DFT results

Task: estimate the RPBE//rev-vdW-DF2 result for the reaction CH3N(C)CH2CNC* → CH3N(C)CH2C* + CN* on Ni(111).
Answer: transition-state energy relative to the adsorbed reactant 0.45 eV

Task: estimate the DLPNO-CCSD(T)/CBS//B3LYP-D4 plus ωB97M-V/SMD solvation result for Si nitride Si-N scission by HF (SiF3-NHSiH3 cluster, aqueous phase) (3 added explicit waters, c(etchant) = 1 mol/L, along the associative path) (remark: this method missed its lab check; ωB97M-V's Si-N barriers are far below those from measured etch rates).
Answer: Gibbs free energy barrier at 25 °C (largest rise from the reactants or any preceding minimum) 47.2 kJ mol⁻¹ and base-10 logarithm of the per-bond Eyring rate in s⁻¹ at 25 °C and an etchant concentration of 1 mol L⁻¹ 4.5

Task: estimate the RPBE-D3(0) on r²SCAN+rVV10 geometries result for one Cl atom on free-standing pristine hexagonal bilayer SiO2 (at the transition state for passing through).
Answer: total spin moment Ms 1 Bohr magnetons

Q: What does r²SCAN-D4//rev-vdW-DF2 give for the sublimation 1/2 Ga2(NMe2)4(Me)2(s) → GaC5H15N2(g) (molecular crystal, space group P21/c, 4 formula units per primitive cell, an ordered model of a disordered crystal) (remark: the same calculation in rev-vdW-DF2 missed its lab check on differences between like compounds)?
A: The sublimation energy excluding zero-point and thermal contributions is 141.1 kJ mol⁻¹ and the ΔH_sub(298 K) is 135.9 kJ mol⁻¹.